compound & space group & system & method & calculated E$_{g}$ [eV] \\
\hline
PtRu$_{6}$ & C2/m, #12 & - & r²SCAN & 0.00 \\
Ni$_{2}$TiHf$_{2}$ & Immm, #71 & (001) face, 12.6-Å-thick slab & HSE06 & 0.00 \\